DFT results

[r2SCAN+rVV10] As2Se3 in non-crystalline form, one H2O molecule, at one cell's lowest site, centred 2.77 Å from the nearest atom of the undisturbed glass, closest contact H to Se 2.38 Å, at rest (remark: a learned potential made the glass): 7th highest harmonic vibrational wavenumber of the guest in the rigid glass = 160 cm⁻¹, 8th highest harmonic vibrational wavenumber of the guest in the rigid glass = 130 cm⁻¹, 9th highest harmonic vibrational wavenumber of the guest in the rigid glass = 90 cm⁻¹